Calculated properties

compound	space group	method	result
LiPaGeS4	Imma	r²SCAN + SOC	spin-splitting energy ΔE (VB) 0.00 meV; valence-band spin-splitting coefficient α 0.00 eV Å; conduction-band spin splitting 0.00 meV; spin-splitting coefficient α for conduction electrons 0.00 eV Å
orthorhombic Co<sub>3</sub>YbP<sub>2</sub>	Pmmn, no. 59	r2SCAN meta-GGA	DOS(E<sub>F</sub>) 0.65 per eV per atom
orthorhombic CuBi<sub>2</sub>S<sub>4</sub>	Pnma, no. 62	r²SCAN+rVV10	average Bader charge of Bi 1.39 e; average Bader charge of Cu 0.59 e; average Bader charge of S -0.84 e
orthorhombic Pt<sub>5</sub>NiFe<sub>2</sub>	Pbam, no. 55	r2SCAN meta-GGA	μ<sub>0M</sub> 1.03 T; spin polarisation at the Fermi level -37 %
tetragonal Co<sub>5</sub>WTi<sub>4</sub>	P4/mmm, no. 123	r2SCAN meta-GGA	number of electrons in occupied 3d states per Ti atom 2.9; centroid of the occupied Ti 3d PDOS (E<sub>F</sub> = 0) -2.36 eV; number of electrons in occupied 5d states per W atom 5.1; centroid of the occupied W 5d PDOS (E<sub>F</sub> = 0) -3.15 eV; number of electrons in occupied 3d states per Co atom 7.7; centroid of the occupied Co 3d PDOS (E<sub>F</sub> = 0) -2.81 eV
orthorhombic VMnKS<sub>3</sub>	Cmcm, no. 63	HSE06 hybrid DFT	calculated band gap E<sub>g</sub> 1.26 eV
orthorhombic InIr<sub>2</sub>B	Imm2, no. 44	r2SCAN meta-GGA	modulus of rigidity 87.4 GPa; elastic modulus 232 GPa; Poisson's ratio 0.33; theoretical density 14.9 g/cm^3; bulk modulus B 224 GPa; A^U 1.1
trigonal Pb<sub>2</sub>BO<sub>3</sub>Br	P321, no. 150	r2SCAN meta-GGA	elastic stiffness C11 71.6 GPa; elastic stiffness C12 41.7 GPa; elastic stiffness C13 15.5 GPa; elastic stiffness C33 37.3 GPa; elastic stiffness C44 13.3 GPa; elastic stiffness C14 -0.1 GPa